Computed values

CaPd3Ge (P4mm) by vdW-DF3-opt1 => formation energy per atom -0.68 eV atom⁻¹